Computed values

Compound; Symmetry; Theory; Result
trigonal CsCaScBr6; P312; r2SCAN+rVV10; "EFG V_zz (Br) 10.8 ×10²¹ V/m²; electric field gradient asymmetry η at the bromine nucleus 0.72; magnitude of the Br quadrupole coupling constant 80.3 MHz; highest Br NQR frequency 43.5 MHz"
monoclinic Sc6PdP2Se3; C2/m; r2SCAN; "EFG V_zz (P) 0.14 ×10²¹ V/m²; electric field gradient asymmetry η at the phosphorus nucleus 0.34"
Y3ScAu2; Pmc21; r2SCAN; "EFG V_zz (Sc) -1.85 ×10²¹ V/m²; electric field gradient asymmetry η at the scandium nucleus 0.06; magnitude of the Sc quadrupole coupling constant 9.82 MHz; highest Sc NQR frequency 2.10 MHz"
orthorhombic K2LiSrCl5; Cmc21; r2SCAN+rVV10; "EFG V_zz (Li) 0.086 ×10²¹ V/m²; electric field gradient asymmetry η at the lithium nucleus 0.35; magnitude of the Li quadrupole coupling constant 0.083 MHz; highest Li NQR frequency 0.042 MHz; EFG V_zz (Sr) -1.80 ×10²¹ V/m²; electric field gradient asymmetry η at the strontium nucleus 0.77"